Q: What does r2SCAN give for polar orthorhombic (Pca21) Hf$_{0.5}$Zr$_{0.5}$O$_{2}$ with Sc on 6.25% of the cation sites and compensating vacancies on 1.56% of the O sites ((001) film at 0% biaxial strain, one quasi-random Hf15Zr15Sc2O63 cell, lowest unconstrained path found for polarization reversal in 32 formula units) (remark: not checked against measurements; the path passes a structure below both polar states)?
A: The ferroelectric switching barrier is 32.5 meV per formula unit.